Computed values

r²SCAN run on ZrSnS4 (#74), (110) slab, 5.1 Å thick film finished: ionization potential = 6.25 eV
HSE12 run on CsRbPtC2 (#156), (11-20) slab, 8.2 Å thick film finished: ionization potential = 2.77 eV
r²SCAN run on ordered Rb0.5K0.5Cl (#225), (110) slab, 10.8 Å thick film finished: ionization potential = 5.79 eV
HISS run on Ba3ZnN2O (P4/mmm), (110) surface, 5.7 Å film finished: ionization potential = 2.80 eV
HSE06 run on K2MgH4 (#139), (100) slab, 10.0 Å thick film finished: ionization potential = 4.24 eV
r²SCAN run on strontium nitride fluoride (Sr2NF), (001) slab, ~13 Å thick finished: ionization potential = 2.49 eV
PBEsol run on Ca2WO5 (#5), (001) slab, 5.4 Å thick film finished: ionization potential = 5.11 eV
r²SCAN run on ordered HgSn0.5Si0.5As2 (#82), (100) slab, 12.0 Å thick film finished: ionization potential = 5.16 eV
SCAN+rVV10 run on YInGaN3 (P21), (100) surface, 10.6 Å film finished: ionization potential = 5.93 eV
HSE06+D3 run on Pd2S3 (#59), 2D sheet, 1 monolayer finished: ionization potential = 5.72 eV
HISS run on Sr2NiO3Cl (#129), (100) slab, 7.6 Å thick film finished: ionization potential = 6.33 eV
HSE06+D3 run on nickel dioxide (NiO2) (#166), 2D sheet, 3-layer finished: ionization potential = 9.66 eV